{"compound": "Mn_Ir at the Σ5 (310)[001] STGB of CsCl-type IrAl", "system": "preferred segregation site, areal solute density 1/0.85 nm⁻²", "method": "r²SCAN", "distance between the manganese solute and its closest iridium neighbor [Å]": 2.46, "distance between the manganese solute and its closest aluminum neighbor [Å]": 2.63, "atoms-in-molecules (AIM) charge of the Mn solute atom [e]": 0.49, "μ_Hirshfeld(Mn solute) [Bohr magnetons]": 3.64, "Voronoi atomic volume of segregated Mn [Å3]": 15.3}